DFT results

Formula; Symmetry; Functional; Volume [Å³ per atom]
K2Ag2Br5; P4/mmm; r2SCAN+rVV10; 30.9
rhombohedral chromium rhodium nitride Cr₂RhN; R3m; r²SCAN; 11.1
monoclinic thallium promethium dysprosium sulfide Tl₃PmDy₂S₆; C2/m; r2SCAN+rVV10; 26.2
Mg2PoS; I-42d; r2SCAN+rVV10; 28.6
Sm3Rh; Pnma; r²SCAN; 28.5
monoclinic C₁₅H₁₆N₂OS; P2₁; r2SCAN+rVV10; 9.2
orthorhombic intermetallic Y₅Pt₄; Pnma; r²SCAN; 23.1
tetragonal intermetallic Ca₂Rh₅InGa₂; P4/mbm; r²SCAN; 17.1